{"compound": "bare Ir(111)", "system": "surface Ir atom (bonded to 9 Ir, and to 2 C of the adsorbate; 0.2 Å above the adsorbate-free surface's top heavy atom) beside intact adsorbed Ir(acac)3, coverage 0.63 per nm²", "method": "r2SCAN+rVV10", "shortest Ir–Ir bond length [Å]": 2.67, "maximum Ir–Ir bond length [Å]": 2.84, "distance from Ir to the nearest C atom of the adsorbate [Å]": 2.16, "d_max(Ir–C) to the adsorbate [Å]": 2.19}